First-principles data

crystal	symmetry	case	functional	remark	change in unrelaxed cleavage energy per Sn atom with respect to the pristine crystal [eV]	σ$_{max}$ of the rigid traction–separation curve (estimated at the r²SCAN peak position) [GPa]	estimated change in peak cohesive stress (σ$_{max}$ − σ$_{max}$,pure)/σ$_{max}$,pure at the r2SCAN peak-traction opening [%]
Mo	Im-3m	cleavage through a sheet of Sn on Mo sites in the (100) plane, 2.52 Sn per nm² or 1 per 4 primitive cells of the plane, neutral cell, cut between atomic planes 1.58 Å apart	RPBE on rescaled r²SCAN geometries	not checked against measurements; may be of another magnetic state	-2.66	32.1	-13.7